DFT results

When the band of the Si-O stretch of OH bonded to Si (one mode per cell) at the reacting site before the step O-H* + MoO2Cl2 → O-MoO2Cl* + HCl on silicon (100)-(2×1) surface with one OH group and one hydrogen atom per dimer and the groups lined up on one side of the row (in-plane cell area of 1.2 nm²) is calculated with r2SCAN+rVV10 (remark: not checked against measurements; this method's intensities are noisy on Si and Ge, and weak ones by twofold or more), the IIR per cell (E ⊥ surface) is 63 km/mol.

We ran r2SCAN+rVV10 on the band of the Hf-O stretch of O bonded to Hf and Si (mixed with the O-Si stretch of SiH3 bonded to O; one mode per cell) at the reacting site after the step Hf-O-H* + SiH3(NiPr2) → Hf-O-SiH3* + HNiPr2 (earlier: HfCl4 binds at O-H and loses Cl as HCl, then H2O replaces the grafted group's Cl with OH, releasing HCl (three times)) on α-cristobalite SiO2(101) with 4.9 single silanols per nm² (1.6 nm² cell) (remark: not checked against measurements; the product may have lower forms; less sure, as it couples to atoms that were held) and found that its IIR per cell (E ⊥ surface) is 47 km/mol.

We ran rev-vdW-DF2 on the band of the antisymmetric N-H stretch of hydrogen-bonded NH2 bonded to Si (one mode per cell) at the reacting site after the step N-H* + MoCl5 → N-MoCl4* + HCl on β-Si3N4(0001) with 6.0 NH2 and 6.0 NH per nm² (1.5 nm² cell) (remark: not checked against measurements; the product may have lower forms) and found that its IIR per cell (E ⊥ surface) is 18 km/mol.

When the band of the bend of OH bonded to Hf (3 modes per cell) at the reacting site before the step O-H* + HfI4 → O-HfI3* + HI on HfO2(-111) (monoclinic, hydroxylated, terminal OH 2.3/nm², bridging OH 2.3/nm²) (in-plane cell area of 1.3 nm²) is calculated with rev-vdW-DF2 (remark: not checked against measurements), the IIR per cell (E ⊥ surface) is 75 km/mol.